At the DFT (r2SCAN) level, Ba3O2Br (P-3m1) shows a density of 5.74 g/cm³, an energy above competing phases of 88 meV/atom, a cohesive energy of 4.62 eV/atom and a states at Fermi level of 0.29 per eV per atom. At the r²SCAN+rVV10 level, LiMg2GaS4 (I-42m) shows a density of 2.48 g/cm³, an energy above competing phases of 34 meV/atom and a cohesive energy of 3.98 eV/atom. According to r²SCAN+rVV10, SmErO3 (Pnma) has a density of 8.62 g/cm³ and an energy above competing phases of 30 meV/atom. According to DFT (r2SCAN), ZrSi2O6 (C2/c) has a density of 3.50 g/cm³, an energy above competing phases of 58 meV/atom and a cohesive energy of 6.77 eV/atom.